crystal, symmetry, case, functional, remark, average DOS within approximately ±0.4 eV of the Fermi level [states/eV per atom]
TiAl3-type Pd3In, I4/mmm, "Ga substituting for In, 1 in 8", DFT-r2SCAN, "doubtful: the average over energy may be far from the value at the Fermi level itself, and can even change the other way", 0.475
Cu5Ge, R32, "neutral N interstitial, 24-atom cell", DFT (LDA), -, 0.281